First-principles data

1. NbWMo2S8 (Pmm2), neutral W interstitial, 24-atom cell, from the pure elements: PET-MAD-S 1.6 (machine-learned potential) (remark: doubtful: it includes the strain energy of another functional's geometry) formation energy E_f 1.41 eV
2. L12 Pd3Pt (Pm-3m, cubic): r2SCAN incompressibility 209 GPa
3. Zn2GaAl3O8 (Cm, monoclinic): r2SCAN calculated width of the largest electronic gap close to EF 3.071 eV, calculated highest occupied to lowest unoccupied eigenvalue gap 3.071 eV
4. LaAlO3 (Imma), Ce substituting for La, 25% Ce: PBEsol cell spin magnetic moment 1 Bohr magnetons, maximum spin magnetic moment on a single atom 0.976 Bohr magnetons
5. Nb3Cl8 (P-3m1), sheet, 1 layer: PBE+D3(BJ) cleavage energy 0.28 J m⁻²
6. Ca3Hg2 (P4/mbm, tetragonal), (100) face, d_slab = 8.4 Å: PBEsol average distance from each atom to its closest neighbor 3.087 Å, slab thickness between the outermost nuclei 6.678 Å, minimum distance between any two atoms 3.051 Å
7. HfGeSn4N8 (Pm): AM05 (remark: doubtful: it includes the strain energy of another functional's geometry) enthalpy of mixing ΔH_mix from the P21/m end members GeSn2N4 and HfSn2N4 26.74 meV/atom
8. In3P2Sb (P2, monoclinic), neutral P vacancy (VP) (site 2 of 3), 24-site supercell: PBEsol avg. 1NN radial relaxation around the defect (+ outward, − inward) -0.229 Å, largest displacement magnitude among host-lattice atoms 0.506 Å